First-principles data

At the PBEsol level, Co₃PtNi₂ intermetallic (space group I4₁/amd, #141) (under biaxial strain of +2.4% in the (001) plane, other dimensions fixed) shows a nearest-neighbor distance averaged over all atoms of 2.502 Å, a smallest first-neighbour distance of platinum of 2.569 Å and a longest Pt–neighbour distance in the first coordination sphere of 2.596 Å.
According to r2SCAN+D3(BJ), WMo₂S₂Se₂Te₂ (space group P3m1, #156) (under biaxial strain of -3% in the (0001) plane, other dimensions fixed) has a nearest-neighbor distance averaged over all atoms of 2.532 Å, a smallest first-neighbour distance of tellurium of 2.674 Å and a longest Te–neighbour distance in the first coordination sphere of 2.674 Å.
According to r2SCAN, BaScAgSe₃ (barium scandium silver selenide) (space group P2₁/m, #11) (under biaxial strain of +1.6% in the (001) plane, other dimensions fixed) has a nearest-neighbor distance averaged over all atoms of 2.780 Å, a smallest first-neighbour distance of barium of 3.307 Å and a longest Ba–neighbour distance in the first coordination sphere of 3.451 Å.
At the r2SCAN level, Pb₂Sn₂SeS₃ (space group Cmmm, #65) (under uniaxial strain of +1% in the [001] direction, other dimensions fixed) shows a nearest-neighbor distance averaged over all atoms of 2.960 Å, a smallest first-neighbour distance of selenium of 3.020 Å and a longest Se–neighbour distance in the first coordination sphere of 3.021 Å.
At the PBEsol level, PrRhSi (praseodymium rhodium silicide) (space group P4/nmm, #129) (keeping the PrCoSi lattice) shows a nearest-neighbor distance averaged over all atoms of 2.577 Å and an avg. NN distance at the Rh site (4 neighbors) of 2.385 Å.
According to r2SCAN, In₃CuO (indium copper oxide) (space group P4/mbm, #127) (keeping the Sc₃CuO lattice) has a nearest-neighbor distance averaged over all atoms of 2.313 Å and an avg. NN distance at the In site (2 neighbors) of 2.247 Å.
At the PBEsol level, MnCu₄In intermetallic (space group F4̄3m, #216) (↑↑↓↓) shows a nearest-neighbor distance averaged over all atoms of 2.559 Å.
At the r2SCAN level, YHg₂Al₂ intermetallic (space group I4/mmm, #139) (keeping the YAu₂Al₂ lattice) shows a nearest-neighbor distance averaged over all atoms of 2.711 Å and an avg. NN distance at the Hg site (5 neighbors) of 2.599 Å.
At the r2SCAN level, Ta₂TiMoSi₄ (tantalum titanium molybdenum silicide) (space group Pmm2, #25) (under uniaxial strain of +1% in the [010] direction, other dimensions fixed) shows a nearest-neighbor distance averaged over all atoms of 2.603 Å, a smallest first-neighbour distance of molybdenum of 2.567 Å and a longest Mo–neighbour distance in the first coordination sphere of 2.598 Å.
According to r2SCAN, Y₄HfZr₃O₁₄ (yttrium hafnium zirconium oxide) (space group R3̄m, #166) (keeping the Y₄HfTi₃O₁₄ lattice) has a nearest-neighbor distance averaged over all atoms of 2.079 Å and an avg. NN distance at the Zr site (6 neighbors) of 2.040 Å.
At the r2SCAN level, NiAgCu₅ intermetallic (space group R3m, #160) (under biaxial strain of +2% in the (0001) plane, other dimensions fixed) shows a nearest-neighbor distance averaged over all atoms of 2.536 Å, a smallest first-neighbour distance of nickel of 2.484 Å and a longest Ni–neighbour distance in the first coordination sphere of 2.727 Å.
At the r2SCAN level, Hf₄Zr₂FeAs₂ (hafnium zirconium iron arsenide) (space group Amm2, #38) (under uniaxial strain of -3% in the [010] direction, other dimensions fixed) shows a nearest-neighbor distance averaged over all atoms of 2.689 Å, a smallest first-neighbour distance of zirconium of 2.537 Å and a longest Zr–neighbour distance in the first coordination sphere of 2.537 Å.